DFT results

At the DFT-r2SCAN level, (Mg, Hf)-codoped w-GaN with Mg on 8.33% and Hf on 8.33% of cation sites ((0001) epitaxial film, -2% biaxial strain, alloy modeled by one Ga₄₀Mg₄Hf₄N₄₈ SQS) (remark: not checked against measurements) shows a clamped static relative permittivity perpendicular to the c axis of 9.48 and a low-frequency dielectric constant for E ∥ c, clamped cell of 11.33.

At the DFT-PBEsol level, (Ca, Si)-codoped w-GaN with Ca on 25% and Si on 25% of cation sites (cell and ions relaxed to zero stress, single Ga₂₄Ca₁₂Si₁₂N₄₈ SQS cell) (remark: not checked against measurements) shows a clamped static relative permittivity perpendicular to the c axis of 11.86 and a low-frequency dielectric constant for E ∥ c, clamped cell of 12.62.

According to DFT-PBEsol, wurtzite ZnO with Al on 12.5% of the cation sites and compensating vacancies on 6.25% of the cation sites (stress-free, one quasi-random Zn39Al6O48 cell) (remark: not checked against measurements) has a clamped static relative permittivity perpendicular to the c axis of 9.16 and a low-frequency dielectric constant for E ∥ c, clamped cell of 10.76.

According to r2SCAN+rVV10, wz-Al₀.₆₇Sc₀.₃₃N with a cation-site Ga concentration of 8.33% ((0001) epitaxial film, -1% biaxial strain, alloy modeled by one Al₂₈Sc₁₆Ga₄N₄₈ SQS) (remark: not checked against measurements) has a clamped static relative permittivity perpendicular to the c axis of 9.47 and a low-frequency dielectric constant for E ∥ c, clamped cell of 12.32.